Calculated properties

monoclinic WMo3C2 [P2], neutral interstitial molybdenum, 24 atoms per supercell; DFT (PBEsol); average DOS within approximately ±0.4 eV of the Fermi level 0.535 states/eV per atom
tetragonal La2Cu4GeSb3 [P-4m2]; vdW-DF3-opt2; average DOS within approximately ±0.4 eV of the Fermi level 0.225 states/eV per atom
trigonal TaSn3S2Se6 [P3m1], neutral sulfur antisite on the selenium site (site 5 of 6), 36 atoms per supercell; r2SCAN+D3(BJ); average DOS within approximately ±0.4 eV of the Fermi level 0.207 states/eV per atom
rhombohedral RuIr3S8 [R-3]; DFT (r2SCAN); average DOS within approximately ±0.4 eV of the Fermi level 0.599 states/eV per atom; excess enthalpy over a mechanical mixture of Pa-3 IrS2 and Pa-3 RuS2 11.56 meV per atom
tetragonal PtPd6Ag [P4/mmm], neutral platinum antisite on the palladium site (next to 2 Ag, 8 Pd and 2 Pt), 32 atoms per supercell; DFT (PBEsol); average DOS within approximately ±0.4 eV of the Fermi level 1.462 states/eV per atom
TaNb2MoS8 [Pmm2], neutral Nb vacancy (site 1 of 2), 24-atom cell; WC; average DOS within approximately ±0.4 eV of the Fermi level 0.511 states/eV per atom
tetragonal La2Cr2CSi2 [I4/mmm], neutral chromium vacancy, 35 atoms per supercell; DFT (r2SCAN); average DOS within approximately ±0.4 eV of the Fermi level 0.618 states/eV per atom
PtNi5Al6 [Pmmm], neutral Ni vacancy (site 3 of 3), 24-atom cell; MS-B86bl; average DOS within approximately ±0.4 eV of the Fermi level 0.395 states/eV per atom
WSnS4 [Cm], Ta substituting for W, 1 in 6; SCAN+rVV10; average DOS within approximately ±0.4 eV of the Fermi level 0.315 states/eV per atom
trigonal HfTaSSe3 [P3m1], iodine replacing sulfur, 1-in-4 replacement; r2SCAN+D3(BJ) (remark: doubtful: the average over energy may be far from the value at the Fermi level itself, and can even change the other way); average DOS within approximately ±0.4 eV of the Fermi level 0.287 states/eV per atom
trigonal Zr6RuTe2 [P31m], chlorine replacing tellurium, 1-in-6 replacement; rev-vdW-DF2; average DOS within approximately ±0.4 eV of the Fermi level 0.851 states/eV per atom
tetragonal HfPt2Ag [P4/mmm]; mBEEF; average DOS within approximately ±0.4 eV of the Fermi level 0.266 states/eV per atom